Crystal & Symmetry & Functional & Calculated band gap [eV] \\
\hline
Hf3Rh6Zn2Ga & Immm & HSE06 & 0.00 \\